At the PBEsol+D3(BJ) level, an In_Si center in ZnSiN₂ (#160) (on 1 of 7 sublattice sites) shows a theoretical maximum gap around the Fermi energy of 0.853 eV and a theoretical highest occupied to lowest unoccupied eigenvalue gap of 0.000 eV.
According to PBEsol, a neutral N vacancy in W2MoN3 (R32) (24-atom cell, from the pure elements) has a formation energy E_f of 0.32 eV.